Computed values

r2SCAN0 run on Pb3O4 [Pbam], V substituting for Pb (site 1 of 2), 1 in 12 (remark: doubtful: the run may have ended in a false, metastable or unconverged electronic or spin state) finished: theoretical largest gap near EF = 0.711 eV, theoretical HOMO-LUMO energy gap ΔEHL = 0.000 eV, net spin magnetisation per cell = 0.000 Bohr magnetons, largest local spin magnetic moment μ_spin = 0.000 Bohr magnetons; vs measured: undoped Pb3O4 (red lead, P42/mbc): band gap = 2.25 eV
DFT-r2SCAN run on Mo₅WTa₄ [P4/mmm, no. 123] finished: volume per atom = 16.5 A^3/atom
r2SCAN+rVV10 run on GeO₂ [C2/m, no. 12], (100) facet, 13.7 Å film finished: ionization potential (IP) = 8.86 eV
r2SCAN+rVV10 run on Ga7P2As5 [Cm], neutral As-on-P antisite (site 2 of 2), 28-atom cell, from the pure elements finished: E_f = 0.14 eV
r2SCAN+rVV10 run on Ti₃NbHfC₅ [R3m, no. 160], neutral Ti_Nb center, 40-atom cell finished: electronic density of states near the Fermi level (within about 0.4 eV) = 0.187 states/eV per atom
DFT (LDA) run on Cr8N [P42/mnm], (100) surface, 4.1 Å film finished: electronic density of states near the Fermi level (within about 0.2 eV) = 1.132 states/eV per atom
DFT (LDA) run on TiZrAs₂ [P-3m1, no. 164], (11-20) facet, 3.7 Å film finished: workfunction = 4.93 eV
DFT-HSE06 run on BaSrZnAl [R3m], La substituting for Sr, 1 in 7 finished: electronic density of states near the Fermi level (within about 0.4 eV) = 0.786 states/eV per atom
DFT (LDA) run on CaSb [P6₃/mmc, no. 194] finished: ΔEf = -0.96 eV/atom
N12-SX run on Cd₃MgSTe₃ [P3m1, no. 156], (11-20) facet, 4.5 Å film finished: ionization potential (IP) = 5.99 eV
DFT-PBEsol run on Cu8Ge [I4/mmm] finished: electronic density of states near the Fermi level (within about 0.2 eV) = 0.292 states/eV per atom
WC run on Zn₂HgSSe₂ [Cm, no. 8], (010) facet, 4.0 Å film finished: specific surface energy = 0.37 J/m2
MACE-MPA-0 (machine-learned potential) run on AlZr₂ [Cmcm, no. 63] finished: polycrystalline shear modulus in the Voigt-Reuss-Hill approximation = 53.51 GPa, VRH-averaged elastic modulus E = 137.3 GPa, elastic modulus C11 = 169.8 GPa, elastic modulus C12 = 82.69 GPa, elastic modulus C13 = 55.84 GPa, elastic modulus C33 = 224.3 GPa
HISS run on MnCr₂Ti [F-43m, no. 216], neutral Mn_Cr center (next to 4 Cr and 4 Mn), 32-atom cell finished: electronic density of states near the Fermi level (within about 0.4 eV) = 0.624 states/eV per atom
DFT-PBEsol run on scheelite-type RbO₄I, (100) facet, 9.0 Å film finished: specific surface energy = 0.27 J/m2
DFT-PBEsol run on Mn₄CaGe₆ [I-42m, no. 121], (001) facet, 8.7 Å film finished: workfunction = 4.97 eV